Calculated properties

r²SCAN gives Zr4MnN2 (space group Cmcm) a cell volume per atom of 15.5 A^3/atom. r²SCAN+rVV10 gives Cs2KMg2I7 (space group I4/mmm) a cell volume per atom of 41.9 A^3/atom. r²SCAN+U predicts that LiBaTiF6 (space group C2/c) has a cell volume per atom of 15.1 A^3/atom. r²SCAN predicts that Ca2Mg2Zn15 (space group R-3m) has a cell volume per atom of 16.4 A^3/atom. r²SCAN predicts that La3Ni2Ga (space group P21/c) has a cell volume per atom of 24.9 A^3/atom. r²SCAN gives Y2Ru3Al (space group P63/mmc) a cell volume per atom of 18.0 A^3/atom. r²SCAN+U predicts that CoGaO3 (space group R-3) has a cell volume per atom of 9.1 A^3/atom. r²SCAN+U gives CrZrO4 (space group P2/c) a cell volume per atom of 10.2 A^3/atom.